r2SCAN meta-GGA run on monoclinic Cu2In2SeS3 [#5], neutral In vacancy (VIn), In-rich finished: ΔEf = 2.9 eV
r2SCAN meta-GGA run on hexagonal La2In [#194], no spin finished: E_form = -0.5 eV per atom
HSE06+D3 run on tetragonal MgCdSn2P4 [#82] finished: calculated bandgap = 1.9 eV
r2SCAN meta-GGA run on beta-Yb2Si2O7 finished: ρ_calc = 6.14 g cm⁻³, energy relative to competing phases = -31 meV atom⁻¹, atomisation energy per atom = 6.32 eV per atom; vs expt.: density 5.99 g/cm³ (directly measured density)